{"formula": "HCdOCl", "sg": "P63mc", "case": "(11-20) surface, 9.1 Å film", "xc": "DFT-LDA", "calculated min. direct gap [eV]": 2.727}